DFT results

Compound, Symmetry, Case, Theory, Average nearest-neighbor outward relaxation at the defect site [Å], Displacement d_max of the most displaced host atom [Å]
SrCaPBr, P4/mmm, "neutral Ca-on-Sr antisite, 32-atom cell", GGA-PBEsol, -0.058, 0.058